First-principles data

With DFT-LDA, we obtain for Ba₂AsTaO₆ in Fm3̄m a volume per atom of 13.7 Å3/atom.

Calculations on Si₂SnGe in C2/m with r²SCAN (remark: doubtful: a label or description may not fit the structure that was computed) yield a volume per atom of 26.2 Å3/atom.